formula & space group & system & method & remark & result \\
\hline
Zr4AuN3 & P63/mmc & - & r²SCAN & - & DOS near E$_F$ (about ±0.4 eV) 0.396 states/eV per atom \\
In$_3$Ga$_3$Al$_2$P$_8$ & Pmm2 & - & RS-DDH & - & computed maximum gap around the Fermi energy 2.030 eV; computed occupied-unoccupied gap 2.030 eV \\
ScSeS(1 0 0) slab & P$\bar{1}$ & 7.4-Å-thick slab & HSE12 & - & E$_{vac}$ − E$_{CBM}$ 3.39 eV \\
Pd$_4$Fe$_3$Pt$_5$Co$_4$Ni$_4$ & I4mm & - & PBEsol & - & formation energy per atom -0.05 eV/atom \\
SrRh$_2$SiGe & P4/nmm & - & HSE06 & doubtful: it includes the strain energy of another functional's geometry & formation energy per atom -0.90 eV/atom \\
2H-MoS$_2$ & P6$_3$/mmc & yttrium at the molybdenum position, 1 out of 8 & LDA & doubtful: the moment doesn't fit the electron count, so bands are partly filled on this k-mesh & total spin moment m$_s$ of the cell 1.825 μB; largest local spin magnetic moment μ$_{spin}$ 0.361 μB \\
CsMgAgSe$_2$ & C2/m & - & PBEsol+D3(BJ) & - & computed maximum gap around the Fermi energy 2.022 eV; computed occupied-unoccupied gap 2.022 eV \\
Ba3Si6N2O12 & P-3 & As substituting for N, 1 in 4 & PBEsol & doubtful: two programs disagree under PBEsol & substitution energy 5.66 eV \\